Simulation summary

Within r2SCAN meta-GGA, MgPd2Au6 (P42/mnm) is found to have an interband ε2 (3 eV) of 9.4 and an interband ε2 (5 eV) of 5.1.
Within r2SCAN meta-GGA, cubic SrLaMg4 intermetallic (F-43m) is found to have an interband ε2 (3 eV) of 9.6 and an interband ε2 (5 eV) of 3.5.
Within r2SCAN meta-GGA, Co4InS8 (F-43m) is found to have an interband ε2 (3 eV) of 9.5 and an interband ε2 (5 eV) of 4.9.
Within r2SCAN meta-GGA, orthorhombic ordered BaGa1.5Al2.5 (Ibam) is found to have an interband ε2 (0.5 eV) of 35, an interband ε2 (0.75 eV) of 34, an interband ε2 (1 eV) of 27, an interband ε2 (1.25 eV) of 24, an interband ε2 (1.5 eV) of 25 and an interband ε2 (2 eV) of 31.
Within r2SCAN meta-GGA, Hf3Pd5 (P4/mmm) is found to have an interband ε2 (0.5 eV) of 48, an interband ε2 (0.75 eV) of 49, an interband ε2 (1 eV) of 21, an interband ε2 (1.25 eV) of 13, an interband ε2 (1.5 eV) of 7.4 and an interband ε2 (2 eV) of 7.9.
tetragonal Ti2V2Al intermetallic (I4/mmm) was studied in r2SCAN meta-GGA, where its interband ε2 (3 eV) equals 19 and its interband ε2 (5 eV) equals 6.4.
Within r2SCAN meta-GGA, orthorhombic La2Ag3Au intermetallic (Pmm2) is found to have an interband ε2 (0.5 eV) of 52, an interband ε2 (0.75 eV) of 46, an interband ε2 (1 eV) of 43, an interband ε2 (1.25 eV) of 37, an interband ε2 (1.5 eV) of 18 and an interband ε2 (2 eV) of 7.9.
Within r2SCAN meta-GGA, cubic MoZn6 intermetallic (Fm-3m) is found to have an interband ε2 (3 eV) of 15 and an interband ε2 (5 eV) of 9.8.
Within r2SCAN meta-GGA, tetragonal Sr2AgIn3Ga4 intermetallic (P-4m2) is found to have an interband ε2 (3 eV) of 19 and an interband ε2 (5 eV) of 4.9.
Within r2SCAN meta-GGA, AgMnOTe (P4/nmm) is found to have an interband ε2 (0.5 eV) of 22, an interband ε2 (0.75 eV) of 4.0, an interband ε2 (1 eV) of 1.7, an interband ε2 (1.25 eV) of 1.1, an interband ε2 (1.5 eV) of 0.54 and an interband ε2 (2 eV) of 0.87.
orthorhombic Gd2Co2Al intermetallic (Immm) was studied in r2SCAN meta-GGA, where its interband ε2 (0.5 eV) equals 54, its interband ε2 (0.75 eV) equals 46, its interband ε2 (1 eV) equals 32, its interband ε2 (1.25 eV) equals 27, its interband ε2 (1.5 eV) equals 24 and its interband ε2 (2 eV) equals 20.
monoclinic barium gold phosphide (Ba3AuP) (P21/m) was studied in r2SCAN+rVV10, where its interband ε2 (0.5 eV) equals 28, its interband ε2 (0.75 eV) equals 14, its interband ε2 (1 eV) equals 9.0, its interband ε2 (1.25 eV) equals 5.9, its interband ε2 (1.5 eV) equals 4.9 and its interband ε2 (2 eV) equals 5.7.
Within r2SCAN meta-GGA, tetragonal yttrium copper antimonide (Y5Cu2Sb) (I4/mcm) is found to have an interband ε2 (0.5 eV) of 60, an interband ε2 (0.75 eV) of 46, an interband ε2 (1 eV) of 38, an interband ε2 (1.25 eV) of 27, an interband ε2 (1.5 eV) of 21 and an interband ε2 (2 eV) of 12.
Within r2SCAN meta-GGA, tetragonal LaNRu2Si2 (I4/mmm) is found to have an interband ε2 (3 eV) of 8.8 and an interband ε2 (5 eV) of 6.0.
tetragonal ordered Hf0.5Ti0.5CuSi2 (P4mm) was studied in r2SCAN meta-GGA, where its interband ε2 (0.5 eV) equals 51, its interband ε2 (0.75 eV) equals 24, its interband ε2 (1 eV) equals 26, its interband ε2 (1.25 eV) equals 24, its interband ε2 (1.5 eV) equals 28 and its interband ε2 (2 eV) equals 23.
orthorhombic Sc2Zn3In3 intermetallic (Pmmm) was studied in r2SCAN meta-GGA, where its interband ε2 (3 eV) equals 13 and its interband ε2 (5 eV) equals 9.6.
Within r2SCAN meta-GGA, trigonal calcium palladium tin phosphide (Ca3Pd4Sn2P2) (P-3m1) is found to have an interband ε2 (3 eV) of 11 and an interband ε2 (5 eV) of 6.1.
Within r2SCAN meta-GGA, tetragonal yttrium iridium palladium germanide (Y2IrPd3Ge4) (P4mm) is found to have an interband ε2 (3 eV) of 8.2 and an interband ε2 (5 eV) of 7.1.
Within r2SCAN meta-GGA, Sr2Au5Ga3 (P-4m2) is found to have an interband ε2 (0.5 eV) of 33, an interband ε2 (0.75 eV) of 44, an interband ε2 (1 eV) of 49, an interband ε2 (1.25 eV) of 34, an interband ε2 (1.5 eV) of 24 and an interband ε2 (2 eV) of 16.
orthorhombic Nb4Mn3Ru intermetallic (Pmmm) was studied in r2SCAN meta-GGA, where its interband ε2 (0.5 eV) equals 38, its interband ε2 (0.75 eV) equals 27, its interband ε2 (1 eV) equals 26, its interband ε2 (1.25 eV) equals 26, its interband ε2 (1.5 eV) equals 32 and its interband ε2 (2 eV) equals 45.
tetragonal Mg5Sn4Bi intermetallic (P4/mmm) was studied in r2SCAN meta-GGA, where its interband ε2 (0.5 eV) equals 69, its interband ε2 (0.75 eV) equals 21, its interband ε2 (1 eV) equals 9.5, its interband ε2 (1.25 eV) equals 5.4, its interband ε2 (1.5 eV) equals 3.9 and its interband ε2 (2 eV) equals 13.
orthorhombic mercury palladium iridium oxide (HgPdIr2O6) (Cmmm) was studied in r2SCAN meta-GGA, where its interband ε2 (0.5 eV) equals 25, its interband ε2 (0.75 eV) equals 13, its interband ε2 (1 eV) equals 6.0, its interband ε2 (1.25 eV) equals 6.3, its interband ε2 (1.5 eV) equals 4.4 and its interband ε2 (2 eV) equals 7.3.
TiVMoAl (F-43m) was studied in r2SCAN meta-GGA, where its interband ε2 (0.5 eV) equals 38, its interband ε2 (0.75 eV) equals 61, its interband ε2 (1 eV) equals 49, its interband ε2 (1.25 eV) equals 41, its interband ε2 (1.5 eV) equals 38 and its interband ε2 (2 eV) equals 24.
NaAlGe (P4/nmm) was studied in r2SCAN meta-GGA, where its interband ε2 (3 eV) equals 34 and its interband ε2 (5 eV) equals 11.